Formula & Symmetry & Functional & Result \\
\hline
monoclinic Y₂CdGa₃Ge & P2₁/m, monoclinic & r2SCAN & volumetric mass density 6.48 g/cm^3; energy relative to the most stable decomposition products 46 meV per atom; cohesive energy per atom 3.71 eV per atom; density of states at the Fermi level 0.30 per eV per atom \\
rhombohedral Ti₂InSnC & R3m, rhombohedral & r2SCAN & volumetric mass density 6.64 g/cm^3; cohesive energy per atom 5.13 eV per atom; density of states at the Fermi level 0.398 per eV per atom \\